Q: What does r2SCAN+rVV10 give for the band of the antisymmetric Si-H stretch of SiH2 bonded to two Si (one mode per cell) at the reacting site before the step SiH2* → Si* + H2(g) (bridging the two atoms of one dimer (Si and Si)) on (2×1)-reconstructed Si(001) with all other surface sites left bare (2.4 nm² cell)?
A: The mean bond distance of the stretching bonds is 1.482 Å and the Cartesian interatomic force constant along the bond is 17.0 eV/Å².

Q: What does rev-vdW-DF2 give for the band of the Si-O stretch of O bonded to Mo and Si (one mode per cell) at the reacting site after the step O-H* + Mo(NtBu)2(NMe2)2 → O-Mo(NtBu)2(NMe2)* + HNMe2 on low-cristobalite SiO₂(101) (single-silanol coverage: 4.9 nm⁻²) (1.6 nm² cell) (remark: the product may have lower forms)?
A: The mean bond distance of the stretching bonds is 1.609 Å.

Q: What does PBEsol give for the band of the antisymmetric N-H stretch of weakly hydrogen-bonded NH2 bonded to Si (the lower in wavenumber of 2 such; one mode per cell) at the reacting site after the step Mo(CO)6 → Mo(CO)5* + CO on β-Si₃N₄(0001) covered with NH₂ (6.0 nm⁻²) and NH (6.0 nm⁻²) (1.5 nm² cell) (remark: the product may have lower forms)?
A: The mean bond distance of the stretching bonds is 1.023 Å.

Task: estimate the r2SCAN+rVV10 result for the band of the antisymmetric Hf-O stretch of O bonded to three Hf (mixed with the skeletal bend at Hf bonded to seven O; one mode per cell) at the reacting site after the step O-H* + HfI4 → O-HfI3* + HI on HfO₂(1̄11) (monoclinic, hydroxylated, terminal OH 2.3/nm², bridging OH 2.3/nm²) (1.3 nm² cell) (remark: the product may have lower forms).
Answer: mean bond distance of the stretching bonds 1.993 Å, Cartesian interatomic force constant along the bond 12.1 eV/Å² and relative contribution of the named vibration to the band 46 %